First-principles data

With MACE-MPA-0 (machine-learned potential), we obtain for NiZrO3 [R-3] a C44 of 71.88 GPa, a ν_VRH of 0.302, a speed of sound (longitudinal, polycrystalline) of 6.609 km s⁻¹, a polycrystalline transverse sound velocity of 3.520 km s⁻¹ and a θD from elastic constants of 514.0 K.

Calculations on Cs2SnBr4I2 [I4/mmm] (with the lattice vectors of Cs2SnCl4I2) with PET-MAD-S 1.6+D3(BJ) (machine-learned potential) yield a C44 of 16.67 GPa, a ν_VRH of 0.350, a speed of sound (longitudinal, polycrystalline) of 2.554 km s⁻¹, a polycrystalline transverse sound velocity of 1.228 km s⁻¹ and a θD from elastic constants of 125.8 K.

With DFT (PBEsol), we obtain for CaLaAuZn [F-43m] a C44 of 28.80 GPa, a ν_VRH of 0.313, a speed of sound (longitudinal, polycrystalline) of 3.505 km s⁻¹, a polycrystalline transverse sound velocity of 1.828 km s⁻¹ and a θD from elastic constants of 210.1 K.

Calculations on LuSbO4 [I41/amd] with r2SCAN meta-GGA yield a C44 of 59.49 GPa, a ν_VRH of 0.341, a speed of sound (longitudinal, polycrystalline) of 5.485 km s⁻¹, a polycrystalline transverse sound velocity of 2.696 km s⁻¹ and a θD from elastic constants of 372.3 K.

With MACE-MPA-0 (machine-learned potential), we obtain for Ca2HfBiO6 [R3] a C44 of 61.55 GPa, a ν_VRH of 0.295, a speed of sound (longitudinal, polycrystalline) of 5.557 km s⁻¹, a polycrystalline transverse sound velocity of 2.997 km s⁻¹ and a θD from elastic constants of 409.3 K.

Calculations on Fe2Mn [P-3m1] with MACE-MPA-0 (machine-learned potential) yield a C44 of 67.61 GPa, a ν_VRH of 0.220, a speed of sound (longitudinal, polycrystalline) of 5.123 km s⁻¹, a polycrystalline transverse sound velocity of 3.069 km s⁻¹ and a θD from elastic constants of 453.5 K.

Calculations on PbOsF6 [R-3] with DFT (PBEsol) yield a C44 of 0.36 GPa and a maximum site-projected spin moment of 1.139 μ_B.

With PET-OMat-S (machine-learned potential), we obtain for Ni2AgCu3 [P4/mmm] a C44 of 81.23 GPa, a ν_VRH of 0.358, a speed of sound (longitudinal, polycrystalline) of 4.728 km s⁻¹, a polycrystalline transverse sound velocity of 2.220 km s⁻¹ and a θD from elastic constants of 321.5 K.

Calculations on CoPTe [P213] with DFT (PBEsol) yield a C44 of 82.60 GPa, a ν_VRH of 0.210, a speed of sound (longitudinal, polycrystalline) of 6.065 km s⁻¹, a polycrystalline transverse sound velocity of 3.675 km s⁻¹ and a θD from elastic constants of 480.1 K.

Calculations on YCo2Al2 [I4/mmm] with MACE-MPA-0 (machine-learned potential) yield a C44 of 51.51 GPa, a ν_VRH of 0.322, a speed of sound (longitudinal, polycrystalline) of 5.735 km s⁻¹, a polycrystalline transverse sound velocity of 2.938 km s⁻¹ and a θD from elastic constants of 388.1 K.

With SevenNet-0 (machine-learned potential), we obtain for CaMgZn2Al2 [P-3m1] a C44 of 16.51 GPa, a ν_VRH of 0.321, a speed of sound (longitudinal, polycrystalline) of 4.606 km s⁻¹, a polycrystalline transverse sound velocity of 2.366 km s⁻¹ and a θD from elastic constants of 290.0 K.

With EAM (force field), we obtain for Co2Ag2Cu [R3m] a C44 of 38.73 GPa, a ν_VRH of 0.359, a speed of sound (longitudinal, polycrystalline) of 4.609 km s⁻¹, a polycrystalline transverse sound velocity of 2.160 km s⁻¹ and a θD from elastic constants of 300.8 K.

With MACE-MPA-0 (machine-learned potential), we obtain for PtZn2Ge [P63/mmc] a C44 of 26.73 GPa, a ν_VRH of 0.406, a speed of sound (longitudinal, polycrystalline) of 3.821 km s⁻¹, a polycrystalline transverse sound velocity of 1.523 km s⁻¹ and a θD from elastic constants of 202.7 K.

Calculations on Y2Ni3MnGe4 [P-4m2] with MACE-MPA-0 (machine-learned potential) yield a C44 of 53.21 GPa, a ν_VRH of 0.308, a speed of sound (longitudinal, polycrystalline) of 4.698 km s⁻¹, a polycrystalline transverse sound velocity of 2.476 km s⁻¹ and a θD from elastic constants of 323.1 K.

With optPBE-vdW, we obtain for rock-salt cadmium(II) oxide a C44 of 46.18 GPa, a ν_VRH of 0.337, a speed of sound (longitudinal, polycrystalline) of 4.921 km s⁻¹, a polycrystalline transverse sound velocity of 2.438 km s⁻¹ and a θD from elastic constants of 340.1 K. Experimentally, it has a Debye temperature of 255 K (NaCl structure, diffraction, divalent-ion scattering factors, X-ray Debye-Waller factors).

Calculations on NiAuAl4 [P3m1] with EAM (force field) (remark: doubtful: it relaxed to a cell whose proportions differ from the given one's by over 8%) yield a C44 of 23.41 GPa, a ν_VRH of 0.364, a speed of sound (longitudinal, polycrystalline) of 4.579 km s⁻¹, a polycrystalline transverse sound velocity of 2.117 km s⁻¹ and a θD from elastic constants of 281.8 K.

With MACE-MPA-0 (machine-learned potential), we obtain for YNiO2 [P4/mmm] (on the lattice of LaNiO2) a C44 of 26.86 GPa and a ν_VRH of 0.139.

Calculations on TaW4CrN6 [P-6m2] with MACE-MPA-0 (machine-learned potential) yield a C44 of 129.7 GPa, a ν_VRH of 0.318, a speed of sound (longitudinal, polycrystalline) of 6.261 km s⁻¹, a polycrystalline transverse sound velocity of 3.237 km s⁻¹ and a θD from elastic constants of 502.4 K.

Calculations on Y2Sb [P4/nmm] with PET-MAD-S 1.6 (machine-learned potential) yield a C44 of 28.56 GPa, a ν_VRH of 0.256, a speed of sound (longitudinal, polycrystalline) of 4.252 km s⁻¹, a polycrystalline transverse sound velocity of 2.436 km s⁻¹ and a θD from elastic constants of 263.7 K.

With PET-OMat-S (machine-learned potential), we obtain for Co2PtPdSi2 [P-4m2] a C44 of 41.16 GPa, a ν_VRH of 0.348, a speed of sound (longitudinal, polycrystalline) of 5.223 km s⁻¹, a polycrystalline transverse sound velocity of 2.519 km s⁻¹ and a θD from elastic constants of 350.2 K.

Calculations on CaLaAuCu [F-43m] with r2SCAN meta-GGA yield a C44 of 23.81 GPa, a ν_VRH of 0.333, a speed of sound (longitudinal, polycrystalline) of 3.513 km s⁻¹, a polycrystalline transverse sound velocity of 1.760 km s⁻¹ and a θD from elastic constants of 203.0 K.

With MACE-MPA-0 (machine-learned potential), we obtain for CaRuFeP2 [I-4m2] a C44 of 58.09 GPa, a ν_VRH of 0.196, a speed of sound (longitudinal, polycrystalline) of 5.547 km s⁻¹, a polycrystalline transverse sound velocity of 3.412 km s⁻¹ and a θD from elastic constants of 448.0 K.

Calculations on manganese monosulfide (MnS) [P42/mnm] (with the lattice vectors of CdS) with PET-OMat-S (machine-learned potential) yield a C44 of 14.84 GPa, a ν_VRH of 0.292, a speed of sound (longitudinal, polycrystalline) of 4.578 km s⁻¹, a polycrystalline transverse sound velocity of 2.482 km s⁻¹ and a θD from elastic constants of 273.2 K. Experimentally, unstrained MnS (NaCl structure, Fm-3m) has a Debye temperature of 420 K (from elastic constants, from measured elastic constants).

With SevenNet-0 (machine-learned potential), we obtain for Ti5Co4Cu [P4/mmm] a C44 of 44.62 GPa and a ν_VRH of 0.437.

With DFT (PBEsol), we obtain for W2GaC [R-3m] (on the lattice of Nb2GaC) a C44 of -51.03 GPa.

Calculations on Sr2UMgO6 [Fm-3m] with r2SCAN meta-GGA yield a C44 of 59.94 GPa, a ν_VRH of 0.286, a speed of sound (longitudinal, polycrystalline) of 5.658 km s⁻¹, a polycrystalline transverse sound velocity of 3.095 km s⁻¹ and a θD from elastic constants of 427.5 K.

With PET-OMat-S (machine-learned potential), we obtain for Pd3InSn2 [P-6m2] a C44 of 31.18 GPa, a ν_VRH of 0.332, a speed of sound (longitudinal, polycrystalline) of 4.088 km s⁻¹, a polycrystalline transverse sound velocity of 2.049 km s⁻¹ and a θD from elastic constants of 248.1 K.

With PET-MAD-S 1.6 (machine-learned potential), we obtain for AgHg2GaS4 [I-42m] a C44 of 22.96 GPa, a ν_VRH of 0.370, a speed of sound (longitudinal, polycrystalline) of 3.604 km s⁻¹, a polycrystalline transverse sound velocity of 1.635 km s⁻¹ and a θD from elastic constants of 190.9 K.

Calculations on ZrNbNi12Sb2 [I4/mmm] with PET-OMat-S (machine-learned potential) yield a C44 of 76.45 GPa, a ν_VRH of 0.331, a speed of sound (longitudinal, polycrystalline) of 5.181 km s⁻¹, a polycrystalline transverse sound velocity of 2.603 km s⁻¹ and a θD from elastic constants of 371.1 K.

Calculations on Os4Rh5 [I4/mmm] with PET-OMat-S (machine-learned potential) yield a C44 of 218.5 GPa, a ν_VRH of 0.253, a speed of sound (longitudinal, polycrystalline) of 5.599 km s⁻¹, a polycrystalline transverse sound velocity of 3.218 km s⁻¹ and a θD from elastic constants of 439.4 K.

Calculations on Ca4MgIn3 [R-3m] with PET-OMat-S (machine-learned potential) yield a C44 of 15.77 GPa, a ν_VRH of 0.258, a speed of sound (longitudinal, polycrystalline) of 3.856 km s⁻¹, a polycrystalline transverse sound velocity of 2.201 km s⁻¹ and a θD from elastic constants of 236.8 K.

With MACE-MPA-0 (machine-learned potential), we obtain for CoAu2PdIn [P3m1] a C44 of 20.34 GPa, a ν_VRH of 0.397, a speed of sound (longitudinal, polycrystalline) of 3.266 km s⁻¹, a polycrystalline transverse sound velocity of 1.351 km s⁻¹ and a θD from elastic constants of 172.0 K.